First-principles data

Within r²SCAN, B2O6SiSr [Ibam] is found to have a mass per unit volume of 3.15 g/cc, an energy above the convex hull of competing phases of 86 meV atom⁻¹ and a cohesive energy per atom of 6.48 eV per atom. the KNO3(10-11) surface [R-3c] was studied in r²SCAN+rVV10, where its surface energy per unit area equals 0.21 J/m². Within r²SCAN, the ordered Ta0.8Nb0.2Re(11-20) surface [R-3m] is found to have a workfunction of 4.78 eV. Within the study of doping limits (r²SCAN, against HSE06's band edges), majindeite (Mg2Mo3O8) is found to have an EF − EV at the p-type doping limit of 0.56 eV and an n-type dopability limit below the conduction-band minimum (CBM) of -0.31 eV. MoO4Pt [C2/c] was studied in r²SCAN+U, where its E_f equals -1.38 eV per atom. Within a learned potential, on slabs that it relaxed and DFT didn't, scheelite-type LuO4V is found to have an average surface energy of the equilibrium crystal shape from slabs relaxed with a machine-learned potential rather than DFT of 1.15 J/m², an area fraction of the dominant facet family in the Wulff shape (MLIP-relaxed slabs, no DFT relaxation) of 23 %, an equilibrium morphology flatness from MLFF-optimised slabs without DFT re-optimisation of 1.2, an equilibrium morphology elongation (slabs optimised with an ML potential, not with DFT) of 1 and a sphericity Ψ of the Wulff construction from slabs optimized with a machine-learned interatomic potential and not with DFT of 0.95. ordered Rb0.5K0.5AlTaO3F3 [Cm] was studied in r²SCAN, where its atomic volume equals 14.3 Å³ per atom. Ba4Al6O13 [I-43m] was studied in HSE06, where its calculated direct gap Eg^dir equals 4.62 eV. Within r²SCAN+rVV10, O14Sn9 [P2/c] is found to have a calculated bandgap of 0.47 eV. C3CeNb2 [P-3m1] was studied in r²SCAN, where its magnetic moment equals 0.00 Bohr magnetons per atom. CrMg4NO4 [I4/mmm] was studied in r²SCAN+rVV10, where its mass per unit volume equals 4.13 g/cc, its energy above the convex hull of competing phases equals 56 meV atom⁻¹ and its cohesive energy per atom equals 5.28 eV per atom. Within HSE06, O5Sc2Si [C2/c] is found to have an atomic volume of 12.0 Å³ per atom. Within r²SCAN+rVV10, LaNb7S16 [Pmma] (remark: the magnetic order is undecided) is found to have a max. atomic moment of 0.41 μ_B, a saturation magnetic polarisation Js of 0.00 T, a magnitude of the spin polarization at the Fermi level of 4 % and an energy of the lowest non-ferromagnetic order relative to the ferromagnetic state of -1 meV per magnetic atom. Within r²SCAN+rVV10, Ge6La6S22V5 [P-1] is found to have a bulk elastic modulus of 56 GPa. GeHf2O6 [I4_1/a] was studied in r²SCAN, where its calculated bandgap equals 5.02 eV. Os4ZnAl6Si [P21] was studied in r²SCAN, where its calculated bandgap equals 0.73 eV.